hydroxylated monoclinic (-111) ZrO<sub>2</sub> with surface densities of 2.3 × 10¹⁴ cm⁻² terminal OH, 2.3 × 10¹⁴ cm⁻² bridging OH and 2.3 × 10¹⁴ cm⁻² H<sub>2</sub>O, surface O atom (bonded to H and Zr, and to Ga of the adsorbate; level with the adsorbate-free surface's top heavy atom; one of 2 alike) beside the adsorbed product of the step O-H* + GaMe3 → O-GaMe2* + CH4, θ = 0.75 nm⁻² by PBEsol ΔSCF on r²SCAN+rVV10 geometries (remark: its lab check passed, but had no case like this; the product may have lower forms) -> E<sub>B</sub>(O 1s) (adsorbate-free surface E<sub>vac</sub> = 0, calibrated to one experimental line) 536.26 eV, ΔBE(O 1s) vs. the substrate peak 1.61 eV
amorphous Ta<sub>2</sub>O<sub>5</sub> with 4.7 OH groups/nm², surface O atom (bonded to H and Ta, and to Al of the adsorbate; 0.7 Å below the adsorbate-free surface's top heavy atom; one of 2 alike) beside the adsorbed product of the step O-H* + O-AlMe(OiPr)* → (O)2Al(OiPr)* + CH4 (earlier: AlMe2(OiPr) monomer binds at O-H and loses Me as CH4), θ = 0.79 nm⁻² by PBEsol ΔSCF on r²SCAN+rVV10 geometries (remark: its lab check passed, but had no case like this; one small patch, and a learned potential made the glass; the surface is metastable, as it has a lower form; the product may have lower forms) -> E<sub>B</sub>(O 1s) (adsorbate-free surface E<sub>vac</sub> = 0, calibrated to one experimental line) 537.68 eV, ΔBE(O 1s) vs. the substrate peak 2.34 eV
(0001)-oriented α-Al<sub>2</sub>O<sub>3</sub> with its surface hydroxylated to 15.3 bridging OH per nm², surface O atom (bonded to H and 2 Al, and to Ni of the adsorbate; donating 2 H bonds to O; 0.1 Å above the adsorbate-free surface's top heavy atom) beside the adsorbed product of the step Ni(CO)4 → Ni(CO)3* + CO, θ = 0.73 nm⁻² by r²SCAN ΔSCF on r²SCAN+rVV10 geometries (remark: its lab check passed, but had no case like this; the product may have lower forms) -> E<sub>B</sub>(O 1s) (adsorbate-free surface E<sub>vac</sub> = 0, calibrated to one experimental line) 535.82 eV, ΔBE(O 1s) vs. the substrate peak 1.58 eV, initial-state contribution to the substrate-referenced oxygen 1s binding-energy shift 1.30 eV, screening component of the substrate-referenced oxygen 1s binding-energy shift 0.28 eV
Ir(111) surface with a 1/4 ML (2×2) oxygen overlayer in fcc hollow sites, O atom (bonded to C, and to Ir of the surface) of intact adsorbed EtCOOH, θ = 0.98 nm⁻² by RPBE ΔSCF on r²SCAN+rVV10 geometries (remark: its lab check passed, but had no case like this; at best metastable, as a reacted form is lower) -> O 1s binding energy (referenced to the Fermi level, calibrated to one measured line) 531.97 eV